Calculated properties

Crystal	Symmetry	Method	Result
IrCuGa4	P4/mmm	PET-OMAD-S (machine-learned potential)	single-crystal elastic constant C44 28.97 GPa; Voigt-Reuss-Hill Poisson ratio ν_VRH 0.387; isotropic aggregate VP 3.984 km s⁻¹; transverse acoustic velocity vT in polycrystalline form 1.712 km s⁻¹; elastic-constant Debye temperature TD 226.9 K
half-Heusler HfCoBi	F-43m	r²SCAN	single-crystal elastic constant C44 60.68 GPa; Voigt-Reuss-Hill Poisson ratio ν_VRH 0.274; isotropic aggregate VP 4.283 km s⁻¹; transverse acoustic velocity vT in polycrystalline form 2.390 km s⁻¹; elastic-constant Debye temperature TD 295.3 K
Ti5MoN6	P-62m	PET-OMat-S (machine-learned potential)	single-crystal elastic constant C44 175.8 GPa; Voigt-Reuss-Hill Poisson ratio ν_VRH 0.204; isotropic aggregate VP 9.638 km s⁻¹; transverse acoustic velocity vT in polycrystalline form 5.874 km s⁻¹; elastic-constant Debye temperature TD 903.7 K
WMnNiAl	F-43m	PBEsol	single-crystal elastic constant C44 120.0 GPa; Voigt-Reuss-Hill Poisson ratio ν_VRH 0.402